MgLa2Al (P4/mmm) by r2SCAN meta-GGA -> density of states within about 0.4 eV of the Fermi level 0.762 states/eV per atom
Y5CuTe4 (I4/m) by r2SCAN meta-GGA -> density of states within about 0.4 eV of the Fermi level 0.517 states/eV per atom
ScPd7P2 (I4/mmm), neutral antisite phosphorus on the palladium sublattice (11-fold site), 30-atom supercell by r²SCAN+rVV10 -> density of states within about 0.4 eV of the Fermi level 0.400 states/eV per atom
AuAg3 (I4/mmm), Cu substituting for Au, 1 in 8 by HSEsol -> density of states within about 0.4 eV of the Fermi level 0.229 states/eV per atom